| compound | symmetry | system | theory | d(Ta–Al) of the most stretched bond at tensile strain ε = 12.5% [Å] | d(Ta–Al) of the most stretched bond at tensile strain ε = 15% [Å] | d(Ta–Al) of the most stretched bond at tensile strain ε = 17.5% [Å] | d(Ta–Al) of the most stretched bond at tensile strain ε = 20% [Å] | d(Ta–Al) of the most stretched bond at tensile strain ε = 22.5% [Å] |
|---|---|---|---|---|---|---|---|---|
| TaAl3 | I4/mmm | D022 structure, in tension along [110], other stresses relaxed | r²SCAN | 3.049 | 3.117 | 3.185 | 3.252 | 3.320 |